Simulation summary

reaction Al(CH3CH(CH2)CH3)I* → AlI* + CH3CH(CH2)CH3* on Al-terminated θ-CuAl2(001) / rev-vdW-DF2 / TS Al···C distance (bond cleavage) 2.88 Å / transition-state imaginary-mode wavenumber with immobile slab atoms, sign dropped 72 cm^-1 / ZPE correction to E_a,fwd -0.03 eV
reaction Al(CH3CH(CH2)CH3)* → Al* + CH3CH(CH2)CH3* on Al/Sc-terminated Al3Sc(111) precovered with 13.8 Al per nm², A = 1.16 nm² / rev-vdW-DF2 / TS Al···C distance (bond cleavage) 2.28 Å / transition-state imaginary-mode wavenumber with immobile slab atoms, sign dropped 25 cm^-1 / net atomic Bader charges summed over the adsorbate in the transition state -0.40 e / ZPE correction to E_a,fwd -0.05 eV
elementary step Al(CH3CH(CH2)CH3)(acac)_ad → Al(acac)_ad + CH3CH(CH2)CH3_ad on the Al/Co-terminated (110) face of CoAl, acac: acetylacetonate / rev-vdW-DF2 (remark: an earlier saddle may be higher) / TS Al···C distance (bond cleavage) 3.23 Å / transition-state imaginary-mode wavenumber with immobile slab atoms, sign dropped 64 cm^-1 / net atomic Bader charges summed over the adsorbate in the transition state 0.46 e / ZPE correction to E_a,fwd -0.02 eV
Al(CH2CHCH2)(CH3)2* → Al(CH2CHCH2)(CH3)* + CH3* on Al/Ir-terminated IrAl(110) / rev-vdW-DF2 (remark: close to its periodic image, so may depend on the cell's size) / TS Al···C distance (bond cleavage) 3.67 Å / transition-state imaginary-mode wavenumber with immobile slab atoms, sign dropped 123 cm^-1 / net atomic Bader charges summed over the adsorbate in the transition state 0.12 e / ZPE correction to E_a,fwd -0.07 eV